First-principles data

| formula | symmetry | method | remark | result |
|---|---|---|---|---|
| LaFe$_{6}$Al$_{6}$ | Immm | r²SCAN | - | average QTAIM atomic volume of La 19.9 Å^3; average QTAIM atomic volume of Fe 16.5 Å^3; average QTAIM atomic volume of Al 12.2 Å^3 |
| thallium praseodymium dysprosium telluride Tl3Pr2DyTe6 | C2/m | r²SCAN+rVV10 | 4f levels left out | calculated energy gap 0.72 eV |
| Sc$_{4}$Ir$_{3}$In | P4/mmm | r²SCAN | - | average net Bader charge per Sc atom 1.60 e; average net Bader charge per Ir atom -1.92 e; average net Bader charge per In atom -0.64 e |
| CrNb$_{4}$S$_{8}$ | P6$_{3}$/mmc | r²SCAN | - | orbital-resolved DOS at E$_{F}$ for Cr 3d (eV⁻¹ per Cr atom) 0.24; orbital-resolved DOS at E$_{F}$ for Nb 4d (eV⁻¹ per Nb atom) 0.57; orbital-resolved DOS at E$_{F}$ for S 3p (eV⁻¹ per S atom) 0.083 |
| Mg$_{3}$Hf$_{2}$Zr$_{2}$ | Cmmm | r²SCAN | - | d$_{NN}$(Hf–Hf) 3.07 angstrom; d$_{NN}$(Mg–Mg) 3.07 angstrom; d$_{NN}$(Zr–Zr) 3.07 angstrom |
| Ba2AlSnS5 | Cmc21 | r²SCAN+rVV10 | - | distance between the nearest aluminum and sulfur atoms 2.21 angstrom; distance between the nearest tin and sulfur atoms 2.50 angstrom; distance between the nearest barium and sulfur atoms 3.10 angstrom |
| RbSnBr$_{2}$F | P2$_{1}$/m | r²SCAN+rVV10 | - | energy separation between the two highest valence bands 0.28 eV |
| Sr$_{2}$LaMn$_{3}$O$_{9}$ | C2/c | r²SCAN+U | - | average net Bader charge per Sr atom 1.62 e; average net Bader charge per La atom 2.17 e; average net Bader charge per Mn atom 1.95 e; average net Bader charge per O atom -1.25 e |
| MgRh$_{5}$ | Cmmm | r²SCAN | - | worst-axis ρ$_{0λ}$ 13.1 ×10⁻¹⁶ Ω m² |
| Ca2PdZn4Ge3 | P-4m2 | HSE06 | - | calculated energy gap 0.00 eV |
| K2Na2Sm4Ta2O13 | C2/c | r²SCAN | 4f levels left out | calculated energy gap 4.63 eV |
| InNb$_{3}$O$_{9}$ | P2$_{1}$ | r²SCAN | - | B 92.2 GPa |
| MgNbAu$_{2}$ | P4/mmm | r²SCAN | - | DOS at the Fermi level (SOC included) 0.68 per eV per atom |
| Hf$_{2}$Zr$_{3}$Rh | Cmmm | r²SCAN | - | width of the hyperbolic region 0.00 eV; mean ε2 over 800–2500 nm (interband only, no Drude term) 49 |
| FePdBr$_{7}$ | Pc | r²SCAN+U+rVV10 | - | atomic volume 30.7 Å^3/atom |
| C$_{20}$H$_{13}$ClO$_{2}$S | P-1 | r²SCAN+rVV10 shifted to the HSE06 gap | - | E$_{onset}$ (direct absorption, α = 1/μm) 3.42 eV; calculated absorption edge offset above E$_{g}$ 0.06 eV; E$_{onset}$ (direct absorption, α = 10/μm) 3.44 eV; direct absorption coefficient at 589 nm 0.00 per μm; ideal solar cell efficiency η (thickness L = 0.5 μm, direct absorption) 1.6 % |
| Ba4Bi3ScO12 | Im-3m | HSE06 | - | calculated energy gap 0.00 eV |
| Zn$_{2}$Ge$_{3}$O$_{8}$ | P4$_{3}$32 | r²SCAN | - | 3d orbital population per Zn atom (occupied states) 9.9; zinc 3d band centre (filled states only, valence band top at zero) -3.86 eV; 4s orbital population per Ge atom (occupied states) 0.6; germanium 4s band centre (filled states only, valence band top at zero) -7.49 eV; 4p orbital population per Ge atom (occupied states) 0.9; germanium 4p band centre (filled states only, valence band top at zero) -4.35 eV |
| CuVO4 | Imma | r²SCAN+rVV10 | - | electric field gradient V$_{zz}$ at Cu -21.5 ×10²¹ V/m²; copper electric field gradient (EFG) asymmetry parameter 0.19; magnitude of the Cu quadrupole coupling constant 115 MHz; highest Cu NQR frequency 57.6 MHz; electric field gradient V$_{zz}$ at V -5.70 ×10²¹ V/m²; vanadium electric field gradient (EFG) asymmetry parameter 0.20 |
| Y$_{6}$Rh$_{2}$Au | Immm | r²SCAN | - | formation energy -0.63 eV/atom |
| RbBiMnCl$_{6}$ | P-31c | r²SCAN+U+rVV10 | - | 4p orbital population per Rb atom (occupied states) 6.0; rubidium 4p band centre (filled states only, valence band top at zero) -8.95 eV; 6s orbital population per Bi atom (occupied states) 2.0; bismuth 6s band centre (filled states only, valence band top at zero) -8.95 eV; 6p orbital population per Bi atom (occupied states) 1.8; 3d orbital population per Mn atom (occupied states) 5.2 |
| Na$_{2}$MgSe$_{2}$ | Ibam | r²SCAN+rVV10 | - | energy separation between the two highest valence bands 0.04 eV |
| ZrRhGe | P-62m | r²SCAN | - | DOS(E$_{F}$) 0.16 per eV per atom |
| cesium barium uranium sulfide Cs2Ba2US6 | C2/m | r²SCAN+rVV10 shifted to the HSE06 gap | - | calculated absorption edge offset above E$_{g}$ 0.36 eV; E$_{onset}$ (direct absorption, α = 10/μm) 2.89 eV; direct absorption coefficient at 589 nm 0.00 per μm; ideal solar cell efficiency η (thickness L = 0.5 μm, direct absorption) 6.8 % |
| Na6P4O10·4H2O | P-1 | HSE06 | - | calculated energy gap 4.96 eV |
| ordered Pd$_{2}$Sb$_{0.5}$P$_{0.5}$ | Cmc2$_{1}$ | r²SCAN | - | distance between the nearest palladium and phosphorus atoms 2.31 angstrom; distance between the nearest palladium and antimony atoms 2.70 angstrom |
| silver copper sulfide | Pnma | r²SCAN | - | average net Bader charge per Ag atom 0.33 e; average net Bader charge per Cu atom 0.44 e; average net Bader charge per S atom -0.78 e |
| PdAuBi | I4mm | r²SCAN | - | real part of the dielectric function at 633 nm -0.08; imaginary part of the relative permittivity at 633 nm 20 |
| Ni2Au2In | P4/mbm | r²SCAN | - | electric field gradient V$_{zz}$ at Ni -2.44 ×10²¹ V/m²; nickel electric field gradient (EFG) asymmetry parameter 0.85; magnitude of the Ni quadrupole coupling constant 9.54 MHz; highest Ni NQR frequency 5.32 MHz; electric field gradient V$_{zz}$ at In 22.3 ×10²¹ V/m²; indium electric field gradient (EFG) asymmetry parameter 0.00 |
| Y$_{3}$MnGa$_{3}$ | C2/m | r²SCAN | - | 4p orbital population per Ga atom (occupied states) 2.6; occupied Ga 4p band center relative to the Fermi level -1.81 eV |
| NiGaCr$_{4}$Se$_{8}$ | F-43m | r²SCAN | - | bulk modulus B 76 GPa |
| SrPdAgSb$_{2}$ | I-4m2 | r²SCAN+rVV10 | - | 4d orbital population per Pd atom (occupied states) 9.5; occupied Pd 4d band center relative to the Fermi level -2.99 eV; 4d orbital population per Ag atom (occupied states) 9.8; occupied Ag 4d band center relative to the Fermi level -5.47 eV; 5s orbital population per Sb atom (occupied states) 1.7; occupied Sb 5s band center relative to the Fermi level -9.98 eV |